Compound	Symmetry	Method	Formation energy from the elements [eV atom⁻¹]
tetragonal IrBe3	#139	r2SCAN meta-GGA	-0.47
tetragonal RuIr3	#139	r2SCAN meta-GGA	-0.04
hexagonal CsNbCl3	#194	r2SCAN+rVV10	-1.81
rhombohedral CaFe(CN)2	#166	r2SCAN meta-GGA	-0.15